DFT results

Formula, Case, Functional, Remark, Result
acid-hydrolytic Si-H bond rupture in the SiH(GeH3)2-H cluster of SiGe with H3O⁺ in water, "direct reaction in 1 M etchant without forming an adduct, 3 extra explicit solvent waters", ωB97M-V/SMD//B3LYP-D4, "this method missed its lab check; probably too high, as the hydronium must stay beside the bond", "Gibbs free energy of the reactant complex relative to the separated reactants at 25 °C 33.7 kJ/mol; ΔGTS relative to the free reactants at 25 °C (Si–O formed, Si–H broken, 3 H transferred) 135.9 kJ/mol; G_rel of the product complex (25 °C, reference: infinitely separated reactants) -8.8 kJ/mol"
reaction IrCp(CO)2* → Ir(cyclo[CCHCHCHCH])(CO)2* + H* on Ir(211) precovered with 1.6 (Cp) per nm², in-plane cell area 1.82 nm², rev-vdW-DF2, this method missed its lab check on clean surfaces' barriers, "transition-state energy relative to the adsorbed reactant 0.53 eV; TS energy vs. gas-phase reactant -4.07 eV; ΔEa,app (covered − clean), with gas-phase reference states 0.10 eV"